{"compound": "triclinic C₅H₁₆N₂O₁₀P₂", "space_group": "No. 2", "method": "LDA", "calculated band gap E_g [eV]": 4.31}
{"compound": "Ta4N5", "space_group": "I4/m", "method": "SOGGA", "calculated band gap E_g [eV]": 0.00}